Simulation summary

Formula & Symmetry & Case & Functional & Remark & Result \\
\hline
OH-terminated m-HfO$_2$($\bar{1}$11) (terminal OH: 2.3 nm⁻², bridging OH: 2.3 nm⁻²) & - & surface O atom (bonded to 2 Hf, and to C of the adsorbate; 0.4 Å below the adsorbate-free surface's top heavy atom) beside reacted CF2 (split into CHF (with H from the slab, on O) and F (on Hf)), surface coverage 0.76 nm⁻² & r2SCAN ΔSCF on r2SCAN+rVV10 geometries & its lab check passed, but had no case like this; other products may be lower & O 1s core-level shift excluding final-state screening, relative to the same line of the substrate 2.37 eV \\
amorphous InGaZnO$_4$ with a low mass density of 4.75 g cm⁻³ & - & O atom (bonded to 1 In and 2 Zn at 1.92 to 2.04 Å), melt-quench model no. 1, without defects & HSE06 on r2SCAN geometries & such values missed their lab check; a learned potential made the glass & oxygen-17 quadrupolar coupling C_Q -4.00 MHz \\
CH$_2$C(O)CHCC(C)CC* dissociation to CHC(O)CHCC(C)CC* + H* at the (10$\bar{1}$1) surface of ruthenium & - & - & r2SCAN+rVV10//rev-vdW-DF2 & not checked against measurements & Δ$_r$E for separately adsorbed species -0.19 eV \\
Cu (copper) & Fm$\bar{3}$m & substitutional In-Pd pair (both on Cu sites), separated by 2.63 Å, their lattice sites by 2.53 Å, 4 host atoms adjacent to both, 108-site supercell & PBEsol on rescaled r2SCAN geometries & the same calculation in r2SCAN missed its lab check on indium's pairs in Cu and Ag & binding energy E$_b$ (positive values indicate an attractive interaction) 0.085 eV \\